DFT results

We ran SOGGA on As4O2Se3S (Cm) (remark: doubtful: it includes the strain energy of another functional's geometry) and found that its formation energy from the elements is -0.4 eV atom⁻¹.